Computed values

the reaction Ir(C2H4)(acac)* → Ir(C2H4)* + acac* on Ir(100), acac: acetylacetonate / optB88-vdW//rev-vdW-DF2 (remark: the same calculation in rev-vdW-DF2 missed its lab check; the saddle is mainly another motion than the bond's breaking) / activation energy from the adsorbed reactant 0.24 eV
reaction H2* → 2 H* on Ru(10-15) precovered with 1.8 chd per nm², 1.69 nm² cell, chd: 1,3-cyclohexadiene / optB88-vdW//rev-vdW-DF2 (remark: the same calculation in rev-vdW-DF2 missed its lab check on clean surfaces' barriers; an adsorbed state may be short-lived; it may split as it lands) / activation energy from the adsorbed reactant 0.02 eV
CH3CH2OH* → CH2CH2OH* + H* on Cp-precovered Rh(111) (1.9 Cp/nm²), slab cell with a surface area of 1.57 nm² / r²SCAN+rVV10//rev-vdW-DF2 (remark: the same calculation in rev-vdW-DF2 missed its lab check on clean surfaces' barriers; the slab's lower magnetic state isn't used) / activation energy from the adsorbed reactant 0.67 eV / activation energy of the reverse reaction from the separately adsorbed products 0.79 eV
reaction MoH2Cp2* → MoHCp2* + H* on Mo(110) / optB88-vdW//rev-vdW-DF2 (remark: the same calculation in rev-vdW-DF2 missed its lab check; an adsorbate's ring lies on the surface, and has nearly left its metal; it probably has a faster way to split) / activation energy from the adsorbed reactant 0.13 eV